Computed values

Y₈C₃NS₄ (space group #166), neutral vacant S site (Va_S) (site 2 of 2), supercell size: 32 atoms / GGA-PBEsol / D(E) averaged from about 0.4 eV below to about 0.4 eV above EF: 0.238 states/eV per atom
La₂Mn₃RhP₄ (space group #115) / HSE06 / D(E) averaged from about 0.4 eV below to about 0.4 eV above EF: 0.520 states/eV per atom
Zr₂Ti₄VN₇ (space group #44) / HSE06 / D(E) averaged from about 0.4 eV below to about 0.4 eV above EF: 0.379 states/eV per atom
Ti₃TaNb₃C₇ (space group #160), Cl replacing C (Cl_C) (site 5 of 7), with 14.3% chlorine / r²SCAN / D(E) averaged from about 0.4 eV below to about 0.4 eV above EF: 0.367 states/eV per atom
Sc₂VPt₉ (space group #123), neutral interstitial C atom (Cᵢ), supercell size: 24 atoms / r²SCAN / D(E) averaged from about 0.4 eV below to about 0.4 eV above EF: 0.528 states/eV per atom / spin polarization near the Fermi level: 26.17 % / largest local spin magnetic moment μ_spin: 1.155 Bohr magnetons
HfMoFe₄ (space group #216) / r²SCAN / D(E) averaged from about 0.4 eV below to about 0.4 eV above EF: 0.764 states/eV per atom / spin polarization near the Fermi level: 40.65 % / largest local spin magnetic moment μ_spin: 2.587 Bohr magnetons
Zr₆AuAg (space group #139), neutral vacant Zr site (Va_Zr) (next to 12 Zr), supercell size: 32 atoms / r²SCAN / D(E) averaged from about 0.4 eV below to about 0.4 eV above EF: 0.930 states/eV per atom
Sr₈MgIn₂ (space group #71) / GGA-PBEsol / D(E) averaged from about 0.4 eV below to about 0.4 eV above EF: 0.903 states/eV per atom / shear modulus (VRH average): 11.90 GPa / Young's modulus E in the Hill approximation: 29.25 GPa / νH: 0.229 / longitudinal sound velocity vl (polycrystalline): 3.061 km/s / shear sound speed (polycrystalline): 1.816 km/s
Ba3Au2Zn2P4 (space group P-3m1), Al substituting for Zn, 1 in 8 / HSEsol / D(E) averaged from about 0.4 eV below to about 0.4 eV above EF: 0.174 states/eV per atom
barium bismuthate (BaBiO₃) (space group #2), Se replacing Bi (Se_Bi) (site 2 of 2), sublattice concentration 1/6 / HSE06 (remark: doubtful: the cell isn't fully relaxed) / D(E) averaged from about 0.4 eV below to about 0.4 eV above EF: 0.059 states/eV per atom
UReB₄ (space group #65) / r2SCAN+SOC / D(E) averaged from about 0.4 eV below to about 0.4 eV above EF: 0.612 states/eV per atom
Hf₅ZrTi₂N₄ (space group #1), neutral vacant Ti site (Va_Ti), supercell size: 36 atoms / vdW-DF3-opt1 / D(E) averaged from about 0.4 eV below to about 0.4 eV above EF: 0.541 states/eV per atom
YRuIn₃ (space group #221), Co replacing Ru (Co_Ru), sublattice concentration 1/6 / HSE06 / D(E) averaged from about 0.4 eV below to about 0.4 eV above EF: 0.345 states/eV per atom
Sr₂Pd₃AuGa₄ (space group #115), In replacing Ga (In_Ga) (site 1 of 3), sublattice concentration 1/16 / rVV10 / D(E) averaged from about 0.4 eV below to about 0.4 eV above EF: 0.505 states/eV per atom
InAu5Sb2 (space group P21/m), Cd substituting for In, 1 in 4 / SOGGA / D(E) averaged from about 0.4 eV below to about 0.4 eV above EF: 0.367 states/eV per atom
In₈Al₈S₁₅I (space group #8) / rMS-RPBEl / D(E) averaged from about 0.4 eV below to about 0.4 eV above EF: 0.053 states/eV per atom
NbWV₂S₈ (space group #156), Ta replacing Nb (Ta_Nb), sublattice concentration 1/4 / vdW-DF-C09 / D(E) averaged from about 0.4 eV below to about 0.4 eV above EF: 0.447 states/eV per atom / spin polarization near the Fermi level: -14.86 % / total magnetization of the cell: 6.304 Bohr magnetons / largest local spin magnetic moment μ_spin: 0.774 Bohr magnetons
L12 Pt₃Ag / OFR2 / D(E) averaged from about 0.4 eV below to about 0.4 eV above EF: 0.853 states/eV per atom
Nb₃WSi₂C₆ (space group #156) / revTPSS / D(E) averaged from about 0.4 eV below to about 0.4 eV above EF: 0.440 states/eV per atom
Ti3Si5Ge (space group C2) / HISS / D(E) averaged from about 0.4 eV below to about 0.4 eV above EF: 0.291 states/eV per atom / energy relative to the composition-weighted average of TiSi₂ and TiGe₂ in their P6222 forms: 11.50 meV/atom
MnGaGe (space group #129) / r2SCAN+rVV10 / D(E) averaged from about 0.4 eV below to about 0.4 eV above EF: 0.455 states/eV per atom / spin polarization near the Fermi level: -21.08 % / largest local spin magnetic moment μ_spin: 3.365 Bohr magnetons [measured: ordered moment = 1.66 μB (Cu2Sb type, for Mn, M(I) site)]
Ti₂V₂C₃N (space group #166), Fe replacing vanadium (Fe_V), sublattice concentration 1/8 / GGA-PBEsol / D(E) averaged from about 0.4 eV below to about 0.4 eV above EF: 0.418 states/eV per atom
Ru₃Pt₂ (space group #139), neutral vacant Pt site (Va_Pt), supercell size: 25 atoms / r²SCAN / D(E) averaged from about 0.4 eV below to about 0.4 eV above EF: 1.058 states/eV per atom
YFePd6 (space group P4/mmm), neutral Y vacancy, 32-atom cell / HSE06 / D(E) averaged from about 0.4 eV below to about 0.4 eV above EF: 0.459 states/eV per atom / spin polarization near the Fermi level: -43.77 % / total magnetization of the cell: 19.38 Bohr magnetons / largest local spin magnetic moment μ_spin: 3.914 Bohr magnetons